Computed values

At the PBEsol level, AuInSn (space group P4/nmm) shows a B0 of 73 GPa.